rhombohedral HfCrO<sub>5</sub> (R-3m, rhombohedral) by r²SCAN+rVV10 → net moment 0.0 μB per atom
cubic Ga<sub>5</sub>Sc<sub>3</sub>O<sub>12</sub> (Ia-3d, cubic) by r2SCAN → energy of formation -2.7 eV per atom